First-principles data

With RPBE on r²SCAN geometries, we obtain for the recoil ejection of Si2Br5 from the surface of initially bare Si(100), with buckled dimers (p(2×2)), then modified (added Br: 13.5 per nm²) (kick along the outward normal to the group Si2Br5 as a whole, which has 1 Si-Si bond to the surface and whose Si lies 3.48 Å below the highest atom, 1.18 nm² cell at 0 K) (remark: the same calculation in r2SCAN missed its lab check on differences between elements' cohesive energies) a frozen-fragment dissociation energy for loss of neutral Si2Br5 of 1.01 eV. With HSE06 on r²SCAN geometries, we obtain for the recoil ejection of HfF from the surface of rearranged form of bare monoclinic HfO2(001), then modified (O replaced by 2 F: 11.4 per nm²) (kick along the outward normal to the group HfF as a whole with ligands that it shared with its neighbours, which has 3 Hf-O, 3 Hf-F and 1 F-Hf bonds to the surface and whose Hf lies 1.41 Å below the highest atom, 1.06 nm² cell at 0 K) (remark: not checked against measurements) a frozen-fragment dissociation energy for loss of neutral HfF of 22.79 eV.